Simulation summary

(110)-oriented AgSbTe surface (No. 14) / r²SCAN+rVV10 / γ_surf: 0.33 J/m²
(11-20)-oriented Ta2Mn3Co surface (No. 166) / r²SCAN / γ_surf: 2.61 J/m²
(102)-oriented Nb4V12SiB9 surface (No. 124) / r²SCAN / γ_surf: 3.36 J/m²
(100)-oriented Cs2XeF6 surface (No. 64) / r²SCAN (remark: perhaps lowered by a distortion) / γ_surf: 0.03 J/m²
(11-20)-oriented TaNb8Ge surface (No. 166) / r²SCAN / γ_surf: 2.18 J/m²
(001)-oriented double perovskite Ca2FeOsO6 surface / r²SCAN+U (remark: may be polar) / γ_surf: 1.42 J/m²
(10-11)-oriented ScZr2O3 surface (No. 189) / r²SCAN / γ_surf: 1.42 J/m²
(112)-oriented Li4SbN3 surface (No. 73) / r²SCAN / γ_surf: 1.25 J/m²
(111)-oriented Sc6Co8Ir8Si7 surface (No. 225) / r²SCAN / γ_surf: 1.99 J/m²
(100)-oriented B2 MnZn surface (No. 221) / r²SCAN / γ_surf: 1.66 J/m²
FeGe2 (I4/mcm), (110) surface / r²SCAN / γ_surf: 1.11 J/m²
(100)-oriented TlAuS2 surface (No. 63) / r²SCAN / γ_surf: 0.15 J/m²
(210)-oriented L21 Fe2TiAl surface / r²SCAN / γ_surf: 2.15 J/m²
(0001)-oriented Fe5Co4Sn surface (No. 166) / r²SCAN / γ_surf: 1.82 J/m²
(110)-oriented HfNbMn4Al2 surface (No. 123) / r²SCAN / γ_surf: 1.86 J/m²
(110)-oriented Ag4TeO5 surface (No. 87) / r²SCAN / γ_surf: 0.70 J/m²
(210)-oriented Co3Zn surface (No. 225) / r²SCAN / γ_surf: 2.26 J/m²
(120)-oriented β-Li3PO4 surface (No. 31) / r²SCAN / γ_surf: 0.60 J/m²
(111)-oriented Ti3W5Ru2 surface (No. 123) / r²SCAN / γ_surf: 3.27 J/m²
(10-11)-oriented TiMo6Mn surface (No. 166) / GGA-PBEsol / γ_surf: 3.01 J/m²
(001)-oriented MgAu surface (No. 141) / r²SCAN / γ_surf: 0.89 J/m²
(311)-oriented Th3IrH4O4 surface (No. 38) / r²SCAN+rVV10 / γ_surf: 1.26 J/m²
(110)-oriented Fe8Rh7Ag surface (No. 221) / r²SCAN / γ_surf: 1.94 J/m²
(311)-oriented spinel Ge3N4 surface / r²SCAN / γ_surf: 2.13 J/m²
(11-20)-oriented rhombohedral B4C surface / r²SCAN / γ_surf: 2.87 J/m²
(10-11)-oriented Ca2MnAl3 surface (No. 166) / r²SCAN / γ_surf: 1.03 J/m²
(11-1)-oriented NaCd4BiAs4 surface (No. 10) / r²SCAN+rVV10 / γ_surf: 0.50 J/m²
(111)-oriented CoNiIr2 surface (No. 119) / r²SCAN / γ_surf: 2.57 J/m²
(10-10)-oriented ZrN surface (No. 194) / GGA-PBEsol / γ_surf: 1.78 J/m²
(10-11)-oriented Nb4GaC3 surface (No. 194) / r²SCAN / γ_surf: 2.31 J/m²
(02-21)-oriented NiTi6N7 surface (No. 148) / r²SCAN / γ_surf: 1.71 J/m²
AgCuI2 (I-42d), (100) surface / r²SCAN+rVV10 / γ_surf: 0.24 J/m²